compound; space group; system; method; formation energy [eV/atom]; measured
CeMn3Rh4O12; Im-3; -; r2SCAN+U; -1.76; -
LiLa(CO3)2; C2/c; -; r²SCAN; -2.34; -
CsCo2F7; P4/mmm; -; r2SCAN+U; -2.36; -
LiCdP; P63mc; -; r2SCAN+rVV10; -0.49; -
LuCoGa4Al; P4/mmm; -; r²SCAN; -0.42; -
Ti4H; Pm-3m; -; r²SCAN; -0.09; -
Sr5Co2Fe2O11; Aea2; -; r2SCAN+U; -2.33; -
LuPt3O4; Pm-3n; nonmagnetic calculation; r²SCAN; -1.18; -
CsTlBr3; Fm-3m; -; r²SCAN; -1.30; -
HfBr3; P63/mcm; -; rVV10; -1.26; -
LiLuSn; P63mc; -; r²SCAN; -0.67; -
Pt2B; P-3m1; -; GGA-PBE; -0.16; -
LiFeO2; P-4m2; -; GGA-PBE; -1.65; LiFeO2 (cubic, Fm-3m): formation enthalpy = -769 kJ/mol (298 K)
KZnIr2O6; P-31m; -; r²SCAN; -1.09; -
Ac2MnFeO6; P-1; -; r2SCAN+U; -2.89; -
Mg(BF4)2; P-3m1; -; r2SCAN+rVV10; -3.28; -
dolomite-type MgSn(BO3)2; -; -; HSE; -2.38; -
Cs3CrO4F; I4/mcm; -; r²SCAN; -2.33; -
BeF2; I-42d; -; GGA-PBE; -3.25; BeF2 (phase not stated): formation enthalpy = -1027.4 kJ/mol, or -3.5494 eV/atom (298 K)
Cs2O; Pn-3m; -; GGA-PBE; -0.73; Cs2O (R-3m): formation enthalpy = -82.7 kcal/mol (298 K)
KVWBr6; P312; -; r2SCAN+U; -1.13; -
Be5Ga4B6S20; I-4; -; HSEsol; -0.75; -
Sr2MnTiO6; Fm-3m; -; r²SCAN; -3.05; -
BaBi2Sb; P4/mmm; -; optB86b-vdW; -0.53; -
BaRuSbF; P4/nmm; nonmagnetic calculation; r²SCAN; -1.92; -
Ca4Gd3At17; P1; -; r²SCAN; -1.42; -
NaNO3; Ccc2; -; r²SCAN; -0.94; NaNO3 (R-3c): formation enthalpy = -467.9 kJ/mol (298 K)
γ-GaSe; -; -; rev-vdW-DF2; -0.56; GaSe (phase not stated): formation enthalpy = -35 kcal/mol (298 K, combustion calorimetry)
Na2PdC2; Immm; -; r²SCAN; 0.03; -
HfNi4B4; P42/nmc; -; GGA-PBE; -0.41; -
Mn4NBr5; P-3m1; -; r2SCAN+U+rVV10; -1.00; -
ThTiB4; Cmmm; -; GGA-PBE; -0.69; -